Calculated properties

r²SCAN on r²SCAN+rVV10 geometries predicts that a Pt atom (in C9H15Pt; bonded to 8 C) of the adsorbed product of the step Pt(MeCp)Me3 → C9H15Pt* + H* (Pt(MeCp)Me3 dissociates at a C-H bond of the ring's methyl) on bare Ir(111) (coverage 0.98 per nm²) (remark: the product may have lower forms) has a Bader charge of Pt (ground state) of 0.48 e.
r²SCAN+rVV10 predicts that one Pt atom on suspended single-layer 1H-WSe$_2$ with a vacancy cluster of one W plus three nearest-neighbour Se atoms, cut from the top face (at its adsorption site for approach from above) has a Bader charge of Pt of -0.39 e, a Hirshfeld moment of Pt of 0.00 μB, a net spin moment of 0 μB, a shortest Pt-Se distance of 2.43 Å and a shortest Pt-W distance of 2.87 Å.
r²SCAN+rVV10 gives one Pt atom on free-standing pristine graphene, at 4% biaxial tension (where the atom settles on the sheet) a Bader charge of Pt of 0.06 e, a Hirshfeld moment of Pt of 0.00 μB, a net spin moment of 0 μB and a shortest Pt-C distance of 2.06 Å.
r²SCAN on r²SCAN+rVV10 geometries predicts that a surface Pt atom (bonded to 9 Pt, and to Mo of the adsorbate; level with the adsorbate-free surface's top heavy atom; one of 2 alike) beside the adsorbed product of the step MoO2Cl* → MoO2* + Cl* (earlier: MoO2Cl2 dissociates at its bond to Cl) on clean (111) surface of platinum (surface concentration Γ = 0.94 nm⁻²) (remark: the program warned about the relaxation's electronic state; the product may have lower forms) has a Bader charge of Pt (ground state) of -0.06 e, a Bader charge of Pt (with the core hole, counting its charge) of 0.01 e and a range of the initial-state Pt 4f7/2 shifts over the like atoms (highest less lowest) of 0.08 eV.
r²SCAN+rVV10 predicts that isolated Pt atom on substrate-free 1T-SnS$_2$ single layer with a cross-layer S vacancy pair on nearest-neighbour top and bottom sites (where the atom settles on the sheet) has a Bader charge of Pt of -0.43 e, a Hirshfeld moment of Pt of 0.00 μB, a net spin moment of 0 μB, a shortest Pt-S distance of 2.43 Å and a shortest Pt-Sn distance of 2.52 Å.
r2SCAN meta-GGA predicts that Pt-for-Pd substitution in amorphous Pd$_{78}$Cu$_6$Si$_{16}$ (avg. over sites) (remark: a learned potential made the glass) has a Bader charge of Pt of -0.69 e, a Bader volume of Pt of 18.4 Å³, a magnetic moment of Pt of 0.0 μB and a distance from Pt to its nearest atom of 2.38 Å.
r²SCAN+rVV10 predicts that Pt adatom on a free-standing GaS monolayer containing a single top-layer S vacancy (adsorbed from below) has a Bader charge of Pt of -0.26 e, a Hirshfeld moment of Pt of 0.00 μB, a net spin moment of 0 μB, a shortest Pt-S distance of 2.27 Å and a shortest Pt-Ga distance of 2.31 Å.
r2SCAN meta-GGA predicts that a Pt atom occupying a N lattice site (PtN) in cubic HfN (space group Fm$\bar{3}$m) has a Bader charge of Pt of -1.94 e, a magnetic moment of Pt of 0.0 μB, a relaxation volume of 17.7 Å³ and a shortest Pt-Hf distance of 2.48 Å.
r²SCAN on r²SCAN+rVV10 geometries predicts that a Pt atom (bonded to 4 C, and to Si of the surface) of intact adsorbed Pt(MeCp)Me3 on bare (010) surface of NiSi (space group Pnma, b < a and b < c) (surface concentration Γ = 0.89 nm⁻²) (remark: the thin slab distorts; the surface is metastable, as it has a lower form; partly dissociated, with a bond stretched by over 18%; at best metastable, as a reacted form is lower) has a Bader charge of Pt (ground state) of 0.21 e, a Bader charge of Pt (with the core hole, counting its charge) of 0.16 e and an adsorbate's gain of Bader electrons with the core hole (which overstates the charge transfer) of 0.92.
r²SCAN+rVV10 gives one Pt atom on free-standing monolayer 1T-PtSe2 with one Pt vacancy (at its adsorption site for approach from above) a Bader charge of Pt of -0.08 e, a Hirshfeld moment of Pt of 0.00 μB, a net spin moment of 0 μB and a shortest Pt-Se distance of 2.33 Å.
r2SCAN meta-GGA gives a Pt atom (bonded to 1 O at 2.00 Å and 9 Pt at 2.72 to 2.86 Å; in the electrode's outer plane) in a stack of Pt(111)/amorphous SiO$_2$/Pt(111) stack (remark: one small model of the interface; the stack has a lower, rebuilt form) a Bader charge of Pt (ground state) of 0.25 e.
r²SCAN+rVV10 gives single Pt atom on freestanding pristine monolayer 1H-MoTe$_2$ (where the atom settles on the sheet) a Bader charge of Pt of -0.50 e, a Hirshfeld moment of Pt of 0.00 μB, a net spin moment of 0 μB, a shortest Pt-Te distance of 2.52 Å and a shortest Pt-Mo distance of 2.81 Å.